Simulation summary

Q: What does revPBE give for WMo2Ni2 (C2/m) (+2% uniaxial strain along [100])?
A: The density of states N(E) averaged over approximately E$_{F}$ ± 0.2 eV is 0.751 states/eV per atom.

Task: estimate the DFT (PBEsol) result for ordered Ga$_{0.4}$Al$_{0.6}$Sb (No. 44).
Answer: mean atomic volume 29 Å^3/atom